Q: What does r²SCAN+rVV10 give for a (001)-oriented surface of Cd2MgS3 (Immm, No. 71) (11.3 Å film)?
A: The calculated E_g (direct) is 0.923 eV.

Q: What does PBEsol give for Pb3S2Br2 (C2/m, No. 12)?
A: The calculated E_g (direct) is 1.178 eV.